First-principles data

Q: What does rev-vdW-DF2 give for Au_ad on the S-terminated surface of free-standing monolayer MoSSe (Janus 2H) (remark: not checked against measurements)?
A: The ΔHf(q = 0) vs fcc Au is 2.42 eV.

Task: estimate the transition-state theory on r²SCAN+rVV10 result for HfCl4 adsorbed on a full inhibitor layer of bis(dimethylamino)dimethylsilane (bound by SiMe2(NMe2)2 + H* → SiC4H12N* + C2H7N; 0.7 per nm²) on SiOCH model surface of methylated a-SiO₂ (2.8 Si-CH₃/nm², 1.4 OH/nm²) (1.45 nm² surface unit cell) (remark: not checked against measurements; one patch of a glass that a learned potential made; the slab may have a lower form; with estimated vibrations).
Answer: Arrhenius activation energy for molecular desorption (250 °C) 0.36 eV, log10 of the frequency factor for molecular desorption in s⁻¹ at 250 °C 16.5, log10(k_des/s⁻¹) for molecular desorption at 150 °C 12.1 and log10(k_des/s⁻¹) for molecular desorption at 250 °C 13.0

Task: estimate the r²SCAN+rVV10 result for polar orthorhombic (Pca21) ZrO₂ (in-plane cell vectors of the polar phase's (111) plane scaled by -2% biaxial strain, own orientation of lowest energy) (remark: not checked against measurements).
Answer: energy relative to the polar o-phase (Pca2_1) film -0.4 meV per formula unit

Q: What does r²SCAN+rVV10 give for the reaction Si-H + NH3 → Si-NH2 + H2 of one molecule with one Si-H bond in hydrogenated a-SiC containing 42 atom % H (Si₄₀C₄₄H₆₀ supercell) (at one Si–H bond of length 1.49 Å chosen for a low saddle-point energy, with nearest neighbours 1 H and 3 C for the attacked atom and 1 Si for the leaving atom) (remark: this method missed its lab check on reaction energies; the glass is a bond-switching model)?
A: The Gibbs energy of reaction ΔrG (25 °C, by-product as a free gas, all partial pressures 1 bar) is -0.49 eV, the Gibbs energy of reaction ΔrG (400 °C, by-product as a free gas, all partial pressures 1 bar) is -0.39 eV and the Gibbs energy of reaction ΔrG (900 °C, by-product as a free gas, all partial pressures 1 bar) is -0.32 eV.

Task: estimate the rev-vdW-DF2 result for the dissociation step *CH₃CC → *CH₃C + *C on the (101̄1) facet of Ru (remark: this method missed its lab check).
Answer: energy barrier for the surface reaction from the adsorbed initial state 0.58 eV

Q: What does r²SCAN-D4//ωB97X-D3(BJ) give for the dipolar dissociation (DD) channel e⁻ + SiHCl → H⁻ + [SiCl]⁺ + e⁻ (gas phase) (remark: not checked against measurements)?
A: The Eth (thermochemical, 0 K) is 9.76 eV.

Task: estimate the HSE06 (relaxed in HSE06) result for interstitial O in a-InGaZnO₄ cooled at a rate of 3 K ps⁻¹ (site of a peroxide dumbbell at defect charge 0, one O lying 2.05 Å from Zn and 2.24 and 2.26 Å from two In, its partner 2.13 and 2.17 Å from two In) (remark: a learned potential made the glass; not checked against measurements, and a related check on crystals missed; one site in one model; includes a lasting rearrangement of the glass).
Answer: trap depth Ec − Et (0/−1) 0.45 eV, trap depth Ec − Et (−1/−2) 1.48 eV, trap level Et − Ev (0/−2) 1.73 eV, trap level Et − Ev (0/−1) 2.25 eV and trap level Et − Ev (−1/−2) 1.21 eV

Task: estimate the one-shot HSE06 on r²SCAN+rVV10 orbitals and geometries result for an isolated slab of 6 cation layers cut parallel to the (2̄01) plane of β-Ga₂O₃ (space group C2/m) (indexed on a 12.2 × 3.0 × 5.8 Å cell, 2×1 cell, with 2 × (O replaced by NH) on each face per 45 Å² cell) (remark: not checked against measurements; sensitive to the arrangement of H; the k-mesh can miss a band edge).
Answer: ionization energy averaged over both surfaces 7.25 eV, electron affinity E_vac − EC (avg. of both sides) 3.38 eV and calculated electronic band gap (counting any surface states) 3.9 eV

Task: estimate the ωB97X-D3(BJ) result for the gas-phase protolysis Pt(MeCp)(CH3)3 + HI → Pt(CH3)3I + MeCpH (MeCpH: 1-methylcyclopentadiene).
Answer: reacting Pt-C bond length in reactant 1 2.31 Å, Mayer bond order of the reacting Pt-C bond in the first reactant 1.36, q(Pt) (Hirshfeld, reactant 1) 0.49 e, separation between the H and I atoms of the second reactant's reacting bond 1.61 Å and Mayer bond index for the H-I bond that reacts in the second reactant 0.99

Q: What does LAK on r²SCAN geometries give for a Ga atom (bonded to 4 O at 1.85 to 2.00 Å) in amorphous In-Ga-Zn oxide (In:Ga:Zn = 1:3:2) (defect-free, quenched sample 2) (remark: such values missed their lab check; a learned potential made the glass)?
A: The ⁷¹Ga quadrupolar coupling constant C_Q is 23.4 MHz.

Task: estimate the r²SCAN+rVV10 result for the (210) surface of brookite (Pbca) TiO2 (long axis a, bare, lowest termination found) (remark: not checked against measurements).
Answer: surface energy 1.13 J/m²

Q: What does LAK on r²SCAN geometries give for an O atom (bonded to 3 In and 1 Ga; 3.09 Å from the defect) at an O vacancy (charge 0; the missing O was bonded to 2 In and 2 Ga; nearest metals In at 1.9 Å, Ga at 2.2 Å, In at 2.3 Å, Ga at 2.4 Å and In at 2.9 Å) in amorphous In-Ga-Zn oxide (In:Ga:Zn = 3:2:1) (remark: such values missed their lab check; a learned potential made the glass)?
A: The C_Q (e²qQ/h) of ¹⁷O is 2.04 MHz.